DFT results

initially bare monoclinic HfO2(-111), then modified (O replaced by S: 3.1 per nm²), recoil ejection of S from the surface, kick along the outward normal to the S atom, which has 2 S-Hf bonds to the surface and is outermost, 1.31 nm² cell at 0 K by PBEsol on r2SCAN geometries (remark: not checked against measurements) => ΔE for removal of neutral S to infinity (all atoms frozen) 7.31 eV
Si(100)-(2×1) surface with all dimers doubly occupied by Cl (one per dimer atom), recoil ejection of Si from the surface, kick along the outward normal to the Si atom, which has 4 Si-Si bonds to the surface and lies 3.15 Å below the highest atom, 1.18 nm² cell at 0 K by RPBE on r2SCAN geometries (remark: the same calculation in r2SCAN missed its lab check on differences between elements' cohesive energies) => ΔE for removal of neutral Si to infinity (all atoms frozen) 8.11 eV
bare Cu(100), recoil ejection of Cu from the surface, kick 50° from the outward normal at a random open azimuth to the Cu atom, which has 8 Cu-Cu bonds to the surface and is outermost, 1.01 nm² cell at 0 K by RPBE on r2SCAN geometries (remark: the same calculation in r2SCAN missed its lab check on differences between elements' cohesive energies) => ΔE for removal of neutral Cu to infinity (all atoms frozen) 3.43 eV
α-cristobalite SiO2(101) with 4.9 single silanols per nm², then modified (added HCl: 4.9 per nm²), recoil ejection of HCl from the surface, kick along the outward normal to the group HCl as a whole, which has no covalent bonds to the surface and whose H lies 0.34 Å below the highest atom, 1.63 nm² cell at 0 K by r2SCAN+rVV10 on r2SCAN geometries (remark: not checked against measurements) => energy to remove a neutral HCl fragment to infinity without any relaxation 0.70 eV